Compound	Space group	System	Method	Remark	Principal ²⁷Al hyperfine coupling of smallest magnitude [MHz]	Principal ²⁷Al hyperfine coupling of second-largest magnitude [MHz]	²⁷Al principal hyperfine constant A_ii (largest in magnitude) [MHz]
α-Al2O3	R-3c	Hf on Al's site next to La on Al's site, charge +2, spin 1/2, about C1 symmetry, nucleus: Al with 6 O at 1.78 to 2.03 Å, 1.97 Å from the atom with the most spin	HSE06	the isotropic part lacks core polarization	-12.3	-13.8	-14.6
wurtzite AlN	P63mc	Hf on Al's site next to Si on Al's site, charge +1, spin 1/2, about C1 symmetry, nucleus: Al with 4 N at 1.87 to 1.95 Å, 3.26 Å from the atom with the most spin	HSE06	sensitive to the k-mesh; rough, as it's sensitive to the k-mesh; the isotropic part lacks core polarization	11.9	12.7	16.0